Calculated properties

zinc-blende MgSe [F-43m] | r2SCAN+rVV10 | distance to the convex hull 24 meV/atom | cohesive energy per atom 3.71 eV atom⁻¹ | mass density 3.29 g/cm³; vs experimental value: MgSe (phase not stated): cohesive energy 662 kJ/mol, or 3.43 eV per atom (heats of formation); MgSe (rock salt, Fm-3m): density 4.21 g/cm³
CuYSeS [P3m1, No. 156] | DFT (r2SCAN) | distance to the convex hull 3 meV/atom | cohesive energy per atom 4.89 eV atom⁻¹ | mass density 5.01 g/cm³
Ca3N2 [C2/m] | DFT (r2SCAN) | distance to the convex hull 39 meV/atom | cohesive energy per atom 4.08 eV atom⁻¹ | mass density 2.88 g/cm³; vs experimental value: Ca3N2 (hexagonal): density 2.63 g/cm³ (290 K)
PbC4NH5S2 [P-1, No. 2] | r2SCAN+rVV10 | distance to the convex hull 156 meV/atom | cohesive energy per atom 4.49 eV atom⁻¹ | mass density 3.52 g/cm³ | SOC-corrected formation energy -0.118 eV atom⁻¹